Task: estimate the HSE result for carbon substituting for arsenic complexed with a gallium-on-arsenic antisite (C_As–Ga_As) in zincblende gallium arsenide (charge-state-specific ground-state geometry) (remark: the spin is unsure).
Answer: relaxation volume (charge -1, Fermi level at the valence band top) -19.0 Å³, relaxation volume (charge -1, Fermi level at the conduction band bottom) -37.7 Å³, slope of the formation energy with tensile biaxial strain in the (001) plane (charge -1, Fermi level at the valence band top, minimum over orientations) 52 meV/%, slope of the formation energy with tensile biaxial strain in the (001) plane (charge -1, Fermi level at the valence band top, maximum over orientations) 121 meV/%, slope of the formation energy with tensile strain under uniaxial stress along [110] (charge -1, Fermi level at the valence band top, minimum over orientations) 26 meV/% and slope of the formation energy with tensile strain under uniaxial stress along [110] (charge -1, Fermi level at the valence band top, maximum over orientations) 93 meV/%

Task: estimate the HSE result for magnesium substituting for hafnium complexed with tantalum substituting for hafnium (Mg_Hf–Ta_Hf) in ordered Hf0.5Zr0.5O2 (Pc) (alloy with ordered site occupancies, energetically preferred defect structure taken separately for each charge) (remark: not checked against measurements).
Answer: relaxation volume (charge 0) -2.1 Å³